DFT-r2SCAN gives RbNiFeF6 [F-43m] a calculated density of 4.18 g cm⁻³, an energy relative to competing phases of 28 meV per atom and a cohesive energy of 4.30 eV per atom.
DFT-r2SCAN gives Li2BeTiO4 [Pc] a calculated density of 2.89 g cm⁻³, an energy relative to competing phases of 55 meV per atom and a cohesive energy of 5.72 eV per atom.
DFT-r2SCAN predicts that ordered RbTa0.5Nb0.5O3 [P4mm] has a shear modulus of elasticity of 34 GPa and an elastic modulus (E) of 87 GPa.
r2SCAN+rVV10 gives BaIn2Sb2 [P6_3/mmc] a formation enthalpy of -0.66 eV per atom.
DFT-HSE06 predicts that RbFe2Cl6 [Fm-3m] has a Heyd–Scuseria–Ernzerhof (HSE06) energy gap E_g of 1.52 eV.
DFT-r2SCAN predicts that L21 Pd2TiAl has a calculated density of 7.98 g cm⁻³, an energy relative to competing phases of -28 meV per atom and a DOS at the Fermi level of 0.83 per eV per atom.
DFT-r2SCAN gives LaCr2Si2C [P4/mmm] a net magnetization of 0.00 μ_B/atom.
r2SCAN+U+rVV10 gives LiMnVI6 [P312] (remark: the magnetic order is undecided) a maximum local magnetic moment of 4.61 μB, a magnetisation μ_0M of 0.27 T and a FM stabilisation energy against the most favourable competing order of 0.0 meV per magnetic atom.
DFT-r2SCAN predicts that CsSbP2O7 [P312] has a formation enthalpy of -2.11 eV per atom.
r2SCAN+rVV10 predicts that Zr2FeP2 [P63mc] has an average volume per atom of 16.0 A^3/atom.
DFT-r2SCAN predicts that KLiS2O7 [P1] has a formation enthalpy of -1.77 eV per atom.
r2SCAN+U gives LiMo2O4 [P2_1] a calculated density of 5.39 g cm⁻³ and an energy relative to competing phases of 19 meV per atom.
DFT-r2SCAN gives Eu5Nb4VO20 [I4_1/a] an average volume per atom of 12.8 A^3/atom.
DFT-r2SCAN gives CaV2O5 [Pmmn] a net magnetization of 0.00 μ_B/atom.
DFT-r2SCAN gives TiNiIn2 [Cmcm] an average volume per atom of 17.9 A^3/atom.
r2SCAN+rVV10 gives KTl2Ag3S3 [R-3c] a ν of the most intense IR absorption of 221 cm^-1, a maximum IR mode intensity of 1593 km/mol per formula unit, a total IR intensity per unit volume of 11.65 km/mol per Å³, a strength of the most intense infrared absorption line normalised to the summed strength of all lines of 64 % and a maximum phonon frequency ω_max at the Gamma point (no NAC) of 295 cm^-1.